At the rSCAN level, Ca3CS (space group Pm-3m) shows a wavenumber of the lowest-lying optical phonon at the Brillouin zone centre (negative if imaginary) of -107.8 cm^-1.
At the GFN1-xTB (tight binding) level, graphite (C) (space group P63/mmc) (+1% biaxial strain in the (0001) plane) shows a wavenumber of the lowest-lying optical phonon at the Brillouin zone centre (negative if imaginary) of 21.96 cm^-1.
According to MACE-MPA-0 (machine-learned potential), AlIn2As2Sb (space group P3m1) (-1.6% biaxial strain in the (0001) plane) has a wavenumber of the lowest-lying optical phonon at the Brillouin zone centre (negative if imaginary) of 30.19 cm^-1.
At the DFT (LDA) level, Ga2CS (space group P3m1) (+3% biaxial strain in the (0001) plane, other dimensions held) shows a wavenumber of the lowest-lying optical phonon at the Brillouin zone centre (negative if imaginary) of 100.5 cm^-1.